Calculations on the complex formation step NH₃ + [Cr(H₂O)₆]³⁺ ⇌ [Cr(NH₃)(H₂O)₅]³⁺ + H₂O in aqueous medium with LC-ωPBE-D3(BJ)/SMD//B3LYP-D4 with no outer waters (remark: the same calculation in ωB97M-V/SMD missed its lab check; the method's mean absolute error on like measurements is 8.8 log units) yield a log K for binding at 25 °C of 9.1.
With PBE0-D3(BJ)/SMD//B3LYP-D4 with 12 explicit outer waters, we obtain for the aqueous equilibrium [PdCl(H2O)3]⁺ + Cl⁻ ⇌ [PdCl2(H2O)2] + H2O (remark: the same calculation in ωB97M-V/SMD missed its lab check; the method's mean absolute error on like measurements is 2.2 log units) a log K for binding at 25 °C of 4.2.
Calculations on the binding of the NO₃⁻ anion to [Ba(H₂O)₉]²⁺ yielding [Ba(NO₃)(H₂O)₈]⁺ + H₂O in water (ligand, in any protonation state: nitrate) with PBE0-D3(BJ)/SMD//B3LYP-D4 with no outer waters (remark: the same calculation in ωB97M-V/SMD missed its lab check; the method's mean absolute error on like measurements is 8.8 log units) yield a log K for binding at 25 °C of -0.3.
Calculations on the aqueous equilibrium [Cu(H2O)4]⁺ + C6H5N3 ⇌ [Cu(C6H5N3)(H2O)2]⁺ + 2 H2O (ligand, in any protonation state: benzotriazole) with ωB97M-V/SMD//B3LYP-D4 with no outer waters (remark: this method missed its lab check; the method's mean absolute error on like measurements is 8.1 log units) yield a log K for binding at 25 °C of 4.9 and a standard-state reaction Gibbs free energy (25 °C) of -28.2 kJ mol⁻¹.
With ωB97M-V/C-PCM//B3LYP-D4 with no outer waters, we obtain for the formation of the neutral aqueous complex [CrCl₃(H₂O)₃] from [CrCl₂(H₂O)₄]⁺ and Cl⁻ with release of H₂O (remark: the same calculation in ωB97M-V/SMD missed its lab check) a log K for binding at 25 °C of 6.9.
With LC-ωPBE-D3(BJ)/SMD//B3LYP-D4 with no outer waters, we obtain for the aqueous equilibrium [AgCl2]⁻ + Cl⁻ ⇌ [AgCl3]²⁻ (remark: the same calculation in ωB97M-V/SMD missed its lab check; the method's mean absolute error on like measurements is 8.8 log units) a log K for binding at 25 °C of -0.5.
Calculations on the aqueous equilibrium [Co(H2O)6]²⁺ + C3H3N2⁻ ⇌ [Co(C3H4N2)(OH)(H2O)4]⁺ + H2O (ligand, in any protonation state: pyrazole) with PBE0-D3(BJ)/SMD//B3LYP-D4 with no outer waters (remark: the same calculation in ωB97M-V/SMD missed its lab check; the method's mean absolute error on like measurements is 8.8 log units) yield a log K for binding at 25 °C of 13.5.
Calculations on the aqueous complexation of [Fe(C₂O₄)(H₂O)₄]⁺ by C₂O₄²⁻ yielding [Fe(C₂O₄)₂(H₂O)₂]⁻ + 2 H₂O (ligand, in any protonation state: oxalate) with LC-ωPBE-D3(BJ)/SMD//B3LYP-D4 with no outer waters (remark: the same calculation in ωB97M-V/SMD missed its lab check; the method's mean absolute error on like measurements is 8.8 log units) yield a log K for binding at 25 °C of 20.8.
With ωB97M-V/SMD//B3LYP-D4 with 12 explicit outer waters, we obtain for the aqueous equilibrium [Cd(HO2)2(H2O)5] + HO2⁻ ⇌ [Cd(HO2)3(H2O)2]⁻ + 3 H2O (ligand, in any protonation state: peroxide) (remark: this method missed its lab check; the method's mean absolute error on like measurements is 1.8 log units) a log K for binding at 25 °C of -3.4 and a standard-state reaction Gibbs free energy (25 °C) of 19.6 kJ mol⁻¹.
With ωB97M-V/SMD//B3LYP-D4 with 12 explicit outer waters plus a DLPNO-CCSD(T) correction found without them, we obtain for the aqueous equilibrium [Ru(H2O)6]²⁺ + NH2OH ⇌ [Ru(NH2OH)(H2O)5]²⁺ + H2O (ligand, in any protonation state: hydroxylamine) (remark: the same calculation in ωB97M-V/SMD missed its lab check; the method's mean absolute error on like measurements is 2.3 log units; a structure keeps a stray imaginary mode) a log K for binding at 25 °C of 10.2.
With ωB97M-V/C-PCM//B3LYP-D4 with no outer waters, we obtain for CHO₂⁻ binding to [Fe(H₂O)₆]³⁺ in water (giving [Fe(CH₂O₂)(OH)(H₂O)₄]²⁺ + H₂O) (ligand, in any protonation state: formate) (remark: the same calculation in ωB97M-V/SMD missed its lab check) a log K for binding at 25 °C of 22.2.
Calculations on the aqueous equilibrium [Co(H2O)6]³⁺ + H2PO4⁻ ⇌ [Co(H2PO4)(H2O)5]²⁺ + H2O (ligand, in any protonation state: phosphate) with r2SCAN-D4/SMD//B3LYP-D4 with no outer waters (remark: the same calculation in ωB97M-V/SMD missed its lab check; the method's mean absolute error on like measurements is 8.8 log units) yield a log K for binding at 25 °C of 13.4.
Calculations on the reaction [La(H₂O)₉]³⁺ + H₃SiO₄⁻ ⇌ [La(H₃SiO₄)(H₂O)₇]²⁺ + 2 H₂O in aqueous solution (ligand, in any protonation state: silicate) with ωB97M-V/SMD//B3LYP-D4 with 12 explicit outer waters (remark: this method missed its lab check; the method's mean absolute error on like measurements is 1.8 log units) yield a log K for binding at 25 °C of 1.9 and a standard-state reaction Gibbs free energy (25 °C) of -10.7 kJ mol⁻¹.
Calculations on the aqueous equilibrium [Ce(H2O)8]³⁺ + C10H12N2O8⁴⁻ ⇌ [Ce(C10H12N2O8)(H2O)2]⁻ + 6 H2O (ligand, in any protonation state: ethylenediaminetetraacetate) with PBE0-D3(BJ)/SMD//B3LYP-D4 with no outer waters (remark: the same calculation in ωB97M-V/SMD missed its lab check; the method's mean absolute error on like measurements is 8.8 log units) yield a log K for binding at 25 °C of 44.7.
Calculations on the reaction [La(H₂O)₉]³⁺ + NO₃⁻ ⇌ [La(NO₃)(H₂O)₇]²⁺ + 2 H₂O in aqueous solution (ligand, in any protonation state: nitrate) with ωB97M-V/C-PCM//B3LYP-D4 with no outer waters (remark: the same calculation in ωB97M-V/SMD missed its lab check) yield a log K for binding at 25 °C of -2.5.
Calculations on NO₃⁻ binding to [Ir(H₂O)₆]³⁺ in water (giving [Ir(NO₃)(H₂O)₅]²⁺ + H₂O) (ligand, in any protonation state: nitrate) with PBE0-D3(BJ)/SMD//B3LYP-D4 with 12 explicit outer waters (remark: the same calculation in ωB97M-V/SMD missed its lab check; the method's mean absolute error on like measurements is 2.2 log units) yield a log K for binding at 25 °C of 0.1.
Calculations on the formation of [Fe(CN)₃(H₂O)₃]⁻ from [Fe(CN)₂(H₂O)₄] and CN⁻ in aqueous solution with release of H₂O (ligand, in any protonation state: cyanide) with PBE0-D3(BJ)/SMD//B3LYP-D4 with 12 explicit outer waters (remark: the same calculation in ωB97M-V/SMD missed its lab check; the method's mean absolute error on like measurements is 2.2 log units; a species may have a lower form) yield a log K for binding at 25 °C of 4.9.
With ωB97M-V/C-PCM//B3LYP-D4 with no outer waters, we obtain for the anation of aqueous [NiF₂(H₂O)₄] by F⁻ to give [NiF₃(H₂O)₃]⁻ and H₂O (remark: the same calculation in ωB97M-V/SMD missed its lab check) a log K for binding at 25 °C of 8.1.
Calculations on the aqueous equilibrium [Cr(H2O)6]³⁺ + C6H5O7³⁻ ⇌ [Cr(C6H5O7)(H2O)3] + 3 H2O (ligand, in any protonation state: citrate) with LC-ωPBE-D3(BJ)/SMD//B3LYP-D4 with no outer waters (remark: the same calculation in ωB97M-V/SMD missed its lab check; the method's mean absolute error on like measurements is 8.8 log units) yield a log K for binding at 25 °C of 42.7.
Calculations on the aqueous equilibrium [Ru(H2O)6]²⁺ + C5H7O2⁻ ⇌ [Ru(C5H7O2)(H2O)4]⁺ + 2 H2O (ligand, in any protonation state: acetylacetonate) with r2SCAN-D4/SMD//B3LYP-D4 with 12 explicit outer waters (remark: the same calculation in ωB97M-V/SMD missed its lab check; the method's mean absolute error on like measurements is 1.9 log units; a structure keeps a stray imaginary mode) yield a log K for binding at 25 °C of 17.4.
Calculations on [Zn(NH₃)₂(H₂O)₄]²⁺(aq) + NH₃(aq) ⇌ [Zn(NH₃)₃(H₂O)₃]²⁺(aq) + H₂O with LC-ωPBE-D3(BJ)/SMD//B3LYP-D4 with no outer waters (remark: the same calculation in ωB97M-V/SMD missed its lab check; the method's mean absolute error on like measurements is 8.8 log units) yield a log K for binding at 25 °C of 5.1.
Calculations on the aqueous equilibrium [In(C3H4N2)(H2O)5]³⁺ + C3H4N2 ⇌ [In(C3H4N2)2(H2O)4]³⁺ + H2O (ligand, in any protonation state: pyrazole) with ωB97M-V/C-PCM//B3LYP-D4 with no outer waters (remark: the same calculation in ωB97M-V/SMD missed its lab check; a structure keeps a stray imaginary mode) yield a log K for binding at 25 °C of 5.5.
Calculations on [Ru(H₂O)₆]²⁺(aq) + C₆H₅N₃(aq) ⇌ [Ru(C₆H₅N₃)(H₂O)₅]²⁺(aq) + H₂O (ligand, in any protonation state: benzotriazole) with ωB97M-V/C-PCM//B3LYP-D4 with no outer waters (remark: the same calculation in ωB97M-V/SMD missed its lab check) yield a log K for binding at 25 °C of 6.5.
Calculations on the binding of the NO₂⁻ anion to [Cu(H₂O)₆]²⁺ yielding [Cu(NO₂)(H₂O)₅]⁺ + H₂O in water (ligand, in any protonation state: nitrite) with ωB97M-V/SMD//B3LYP-D4 with no outer waters (remark: this method missed its lab check; the method's mean absolute error on like measurements is 8.1 log units) yield a log K for binding at 25 °C of 5.6 and a standard-state reaction Gibbs free energy (25 °C) of -32.2 kJ mol⁻¹.